Simulation summary

With LAK on r²SCAN geometries, we obtain for a Ga atom (bonded to 4 O; to 5 O without the defect; 2.06 Å from the defect) at an O vacancy (charge +2; the missing O was bonded to 1 In, 1 Ga and 2 Zn; nearest metals Zn at 1.9 Å, Ga at 2.1 Å, Zn at 2.5 Å, In at 3.0 Å and Ga at 3.1 Å) in InGaZnO4 in the amorphous phase (remark: such values missed their lab check; a learned potential made the glass) a quadrupole coupling C_Q of ⁷¹Ga of 32.0 MHz.